Computed values

Within DFT (r2SCAN), Ba2InTeO6 in Fm-3m is found to have a L* value of 29, a redness (a*) of 4, a CIE 1976 b* coordinate of 0.00 and a CIELAB chroma C* of 4. Within DFT (r2SCAN), ScTi5Ru6 in No. 71 is found to have a plasma energy of 4.50 eV, an rms band velocity at the Fermi level of 6.95 ×10⁵ m/s, a bulk resistivity × electron mean free path of 17.7 ×10⁻¹⁶ Ω m², a min. plasma freq. of 4.39 eV, a Drude plasma energy (maximum over directions) of 4.62 eV and a ρ × λ (best axis) of 16.7 ×10⁻¹⁶ Ω m². Within DFT (r2SCAN), Ta6Fe7 in No. 166 is found to have a plasma energy of 2.18 eV, an rms band velocity at the Fermi level of 1.82 ×10⁵ m/s, a bulk resistivity × electron mean free path of 21.3 ×10⁻¹⁶ Ω m², a min. plasma freq. of 1.27 eV, a Drude plasma energy (maximum over directions) of 2.51 eV and a ρ × λ (best axis) of 16.2 ×10⁻¹⁶ Ω m². Within DFT (r2SCAN), Ni8SiAs2 in C2/m is found to have an unscreened intraband plasma energy of 3.42 eV, a lowest bare plasma energy over all polarisations of 2.72 eV, a lowest plasmon frequency of 19.50 eV, a plasmonic figure of merit −ε′/ε″ at 633 nm of 0.24, a fraction of incident sunlight absorbed by an opaque specimen of 41 % and a daylight transmittance of a 10 nm film of 30 %. Ni2PdTe6 in P-31m was studied in r2SCAN+rVV10, where its absolute value of the nuclear quadrupole coupling constant of palladium equals 23.9 MHz, its highest-frequency Pd NQR line equals 7.17 MHz, its EFG V_zz (Te) equals 11.2 ×10²¹ V/m² and its η of the EFG at Te equals 0.47. Sr(NH3)2I2 in No. 12 was studied in hybrid DFT (HSE06), where its calculated smallest valence-to-conduction band separation at the same k-point equals 4.93 eV, its calculated band gap in the presence of spin-orbit coupling equals 4.69 eV and its calculated smallest direct gap including spin–orbit coupling (SOC) equals 4.69 eV. Co2Rh5Pt2 in No. 12 was studied in DFT (r2SCAN), where its site-resolved magnetic moment (Co) equals 2.28 μ_B and its site-resolved magnetic moment (Pt) equals 0.30 μ_B. Within DFT (r2SCAN), ordered Sc3SbTe0.5Se1.5 in No. 12 is found to have a mean imaginary dielectric constant ε₂ due to interband transitions at wavelengths of 800 to 2500 nm of 14. Within r2SCAN+rVV10, C7H9N3S in P21/c is found to have an occupation n_3p per S atom of 4.4 and a DOS-weighted average of E − E_VBM over occupied S 3p states of -1.20 eV. KAgTiF6 in No. 149 was studied in r2SCAN shifted to the HSE06 gap, where its static index of refraction (electronic only) equals 1.50, its high-frequency dielectric constant ε_∞ equals 2.26, its real part of the complex refractive index at 589 nm equals 1.52, its optical birefringence (λ → ∞) equals 0.035, its birefringence Δn at 589 nm equals 0.040 and its Abbe number (ν_d) equals 43. Within DFT (r2SCAN), α-CoC4N6 is found to have a shortest C–N distance of 1.16 Å and a shortest Co–N distance of 2.06 Å. FeRhAu in No. 63 was studied in DFT (r2SCAN), where its enthalpy of formation equals -0.1 eV/atom. ordered Mg0.5Hg0.5Se in No. 31 was studied in r2SCAN+rVV10, where its occupation n_5d per Hg atom equals 10, its DOS-weighted average of E − E_VBM over occupied Hg 5d states equals -6.36 eV, its occupation n_4p per Se atom equals 5.2 and its DOS-weighted average of E − E_VBM over occupied Se 4p states equals -2.19 eV. Within DFT (r2SCAN), ScTi2SnN in P4/mmm is found to have a partial DOS of Sc 3d states at E_F per eV and Sc atom of 0.68, a partial DOS of Ti 3d states at E_F per eV and Ti atom of 1.28, a partial DOS of Sn 5s states at E_F per eV and Sn atom of 0.019, a partial DOS of Sn 5p states at E_F per eV and Sn atom of 0.17 and a partial DOS of N 2p states at E_F per eV and N atom of 0.10. Within r2SCAN+rVV10, C10H30N4NiO6 in P-1 is found to have a site-resolved magnetic moment (Ni) of 1.63 μ_B. Ti3TcRh2 in No. 123 was studied in DFT (r2SCAN), where its unscreened intraband plasma energy equals 4.27 eV, its lowest bare plasma energy over all polarisations equals 3.28 eV, its lowest plasmon frequency equals 10.84 eV, its fraction of incident sunlight absorbed by an opaque specimen equals 43 %, its daylight transmittance of a 10 nm film equals 16 % and its width of the hyperbolic region equals 0.00 eV.